First-principles data

## 3C-silicon carbide (F-43m), point defect Ba_{Si}, q = +2, 4 unpaired spins, without phonon-carrier scattering
HSE06 (partly with r2SCAN force constants) + T-matrix and Boltzmann transport results
remark: the same calculation in r2SCAN missed its lab check on dopants that give free carriers; the defect's scattering is probably a little low; leaves out scattering by the defect's spin or reorientation; may not be converged in the phonon mesh
threshold defect concentration (10% decrease in lattice thermal conductivity κ_lat, 300 K): 2.4e+18 cm^-3
threshold defect concentration (50% decrease in lattice thermal conductivity κ_lat, 300 K): 3.8e+19 cm^-3